Simulation summary

Crystal, Case, Theory, Remark, Bader charge of Cu (ground state) [e], "Bader charge of Cu (with the core hole, counting its charge) [e]", Range of the initial-state Cu 2p3/2 shifts over the like atoms (highest less lowest) [eV]
clean Cu(111), "surface Cu atom (bonded to 9 Cu, and to Cl of the adsorbate; 0.1 Å above the adsorbate-free surface's top heavy atom; one of 3 alike) beside the adsorbed product of the step AlCl3 → AlCl2* + Cl*, adsorbate coverage of 1.14 per nm²", r2SCAN on r2SCAN+rVV10 geometries, the product may have lower forms, 0.14, 0.64, 0.06